We ran r2SCAN on BaTa$_{2}$O$_{6}$ (P4/mmm, No. 123) and found that its mean electron effective mass is 0.45 electron masses.
When HfO2 (P42/nmc) is calculated with r2SCAN, the mean electron effective mass is 0.96 electron masses.
We ran r2SCAN+U on Sr3CoRuO6 (C2/c) and found that its mean electron effective mass is 6.70 electron masses.
We ran r2SCAN+rVV10 on Rb$_{2}$SnP$_{2}$ (Ibam, No. 72) and found that its mean electron effective mass is 1.10 electron masses.
We ran r2SCAN on SrHg(SeO$_{3}$)$_{2}$ (R$\bar{3}$, No. 148) and found that its mean electron effective mass is 1.80 electron masses.
When C12H12N2O5 (P-1) is calculated with r2SCAN+rVV10, the mean electron effective mass is 7.60 electron masses.
When BaFePoO$_{6}$ (C2, No. 5) is calculated with r2SCAN+U, the mean electron effective mass is 2.30 electron masses.
We ran r2SCAN+U on melilite-type Sr$_{2}$CoGe$_{2}$O$_{7}$ and found that its mean electron effective mass is 0.44 electron masses.
When Tl$_{2}$BeSnS$_{4}$ (I$\bar{4}$, No. 82) is calculated with r2SCAN+rVV10, the mean electron effective mass is 1.20 electron masses.
We ran r2SCAN+rVV10 on Cs$_{2}$SBr$_{4}$ (I4/mmm, No. 139) and found that its mean electron effective mass is 0.76 electron masses.
When TbPaMoO$_{6}$ (P4$_{2}$nm, No. 102) is calculated with r2SCAN, the mean electron effective mass is 11.00 electron masses.
When FeV$_{6}$Sb$_{3}$O$_{24}$ (R3, No. 146) is calculated with r2SCAN+U, the mean electron effective mass is 2.70 electron masses.
We ran r2SCAN on CdP2 (Pna21) and found that its mean electron effective mass is 0.65 electron masses.
When Rb$_{3}$Ca$_{2}$CuCl$_{9}$ (C2/m, No. 12) is calculated with r2SCAN+rVV10, the mean electron effective mass is 7.20 electron masses.
We ran r2SCAN+rVV10 on RbCdRuBr$_{6}$ (C2, No. 5) and found that its mean electron effective mass is 25.00 electron masses.
When C8H8Cl2CoN2S2 (C2/c) is calculated with r2SCAN+rVV10, the mean electron effective mass is 3.50 electron masses.
We ran r2SCAN+rVV10 on C48H26S2 (C2) and found that its mean electron effective mass is 5.70 electron masses.
When CsHgAsO$_{4}$ (P2$_{1}$/m, No. 11) is calculated with r2SCAN, the mean electron effective mass is 0.53 electron masses.
We ran r2SCAN+U on hexagonal Ce$_{2}$O$_{3}$ and found that its mean electron effective mass is 2.40 electron masses.
We ran r2SCAN+rVV10 on AgSbS2 (P21/m) and found that its mean electron effective mass is 0.34 electron masses.
We ran r2SCAN+U on VMoO$_{2}$ (Pc, No. 7) and found that its mean electron effective mass is 0.15 electron masses.
We ran r2SCAN on Li$_{2}$PbO$_{3}$ (C2/c, No. 15) and found that its mean electron effective mass is 0.42 electron masses.
We ran r2SCAN+U on CuFe2O4 (P4122) and found that its mean electron effective mass is 1.20 electron masses.
When Na$_{2}$GeSe$_{3}$ (P2$_{1}$/c, No. 14) is calculated with r2SCAN+rVV10, the mean electron effective mass is 0.46 electron masses.